DFT-r2SCAN predicts that S occupying an Al site at the coincidence-site-lattice Σ9 (221)[1-10] symmetric tilt boundary in CsCl-type NiAl (Al-site substitution, d = 0.2 Å from the GB plane, GB area per solute 0.74 nm²) (remark: not checked against measurements) has a segregation energy E<sub>seg</sub> (zero: solute substituting in bulk NiAl, negative: bound) of -1.67 eV.